At the r²SCAN+rVV10 level, a bilayer of α-In2Se3-type In2S3 (fourfold side down) on α-In2Se3-type In2S3 (fourfold side up) sliding from AcBbA BcCaB to AcBbA CaAbC stacking (under a vertical pressure of 1 GPa, sites lettered from the bottom, anions in capitals) (remark: this method missed its lab check; a layer's own planes slip at some shifts, so it may keep its form only by symmetry) shows a shear soliton width (Frenkel-Kontorova model) of 2.97 nm.